Calculated properties

According to PBEsol ΔSCF on r2SCAN+rVV10 geometries, an O atom (in C4H10InO3; bonded to O and In; accepting an H bond from O) of the adsorbed product of the step O-InEt2* + O3 → O-InEt(OOOEt)* (earlier: InEt3 binds at O-H and loses Et as C2H6) on hydroxylated α-cristobalite SiO2(101) (single silanols, 4.9 OH/nm²) (coverage 0.61 × 10¹⁴ cm⁻²) (remark: its lab check passed, but had no case like this; the product may have lower forms) has an O 1s BE (vs. E_vac of the adsorbate-free surface, one-point calibration to experiment) of 537.83 eV and an O 1s chemical shift referenced to the substrate's own O 1s line of -0.11 eV.
According to r2SCAN ΔSCF on r2SCAN+rVV10 geometries, a surface O atom (bonded to 2 Hf, and to Zn of the adsorbate; 0.6 Å below the adsorbate-free surface's top heavy atom) beside the adsorbed product of the step O-H* + O-ZnEt* → (O)2Zn* + C2H6 (earlier: ZnEt2 binds at O-H and loses Et as C2H6) on monoclinic HfO2(-111) hydroxylated to 2.3 bridged and 2.3 terminal OH groups/nm² (coverage 0.76 × 10¹⁴ cm⁻²) (remark: its lab check passed, but had no case like this; the product may have lower forms) has an O 1s BE (vs. E_vac of the adsorbate-free surface, one-point calibration to experiment) of 535.66 eV, an O 1s chemical shift referenced to the substrate's own O 1s line of 0.46 eV, an initial-state component of the O 1s binding energy shift with respect to the substrate line of 0.29 eV and a final-state contribution to the O 1s core-level shift relative to the substrate peak of 0.17 eV.
At the HSE06 ΔSCF on r2SCAN+rVV10 geometries level, a surface O atom (bonded to H and Zn, and to Ga of the adsorbate; accepting an H bond from O; 0.1 Å above the adsorbate-free surface's top heavy atom) beside the adsorbed product of the step O-H* + GaMe3 → O-GaMe2* + CH4 on hydroxylated w-ZnO(10-10), 3.0 OH_t + 3.0 OH_b + 3.0 H2O per nm² (coverage 0.75 × 10¹⁴ cm⁻²) (remark: its lab check passed, but had no case like this; the product may have lower forms) shows an O 1s BE (vs. E_vac of the adsorbate-free surface, one-point calibration to experiment) of 536.86 eV and an O 1s chemical shift referenced to the substrate's own O 1s line of 1.91 eV.